[PET-OMAD-S (machine-learned potential)] lonsdaleite silicon, ε_[0001] = +0.8%, uniaxial: wavenumber of the lowest-lying optical phonon at the Brillouin zone centre (negative if imaginary) = 89.77 1/cm
[LDA] NbNiAl2 (I-4m2), +3% biaxial strain in the (001) plane: wavenumber of the lowest-lying optical phonon at the Brillouin zone centre (negative if imaginary) = 120.2 1/cm